Simulation summary

| compound | system | functional | remark | ionisation energy (mean of both faces) [eV] | electron affinity (mean of both faces) [eV] | theoretical band gap (counting any surface states) [eV] |
|---|---|---|---|---|---|---|
| slab model of the tetragonal HfO2 (110) surface (P42/nmc, free-standing, 4 cation layers) | indexed on a 3.6 × 3.6 × 5.2 Å cell, in-plane lattice relaxed, with areas as cut, bare, held to its symmetry | one-shot HSE06 on r2SCAN+rVV10 orbitals and geometries | not checked against measurements; keeps its phase only while its symmetry is held; the k-mesh can miss a band edge | 8.43 | 3.57 | 4.9 |